optB88-vdW//rev-vdW-DF2 predicts that CH3CH* + O* → CH3C* + OH* on Mo(110) (remark: the same calculation in rev-vdW-DF2 missed its lab check) has an activation barrier from the separately adsorbed reactants of 1.16 eV.
r²SCAN+rVV10//rev-vdW-DF2 gives the reaction Ru(Me-amd)2* + O* → Ru(CH3NC(CH3)NCH2)(Me-amd)* + OH* on Ru(0001) (Me-amd: N,N'-dimethylacetamidinate) (remark: the same calculation in rev-vdW-DF2 missed its lab check) an activation barrier from the separately adsorbed reactants of 1.55 eV.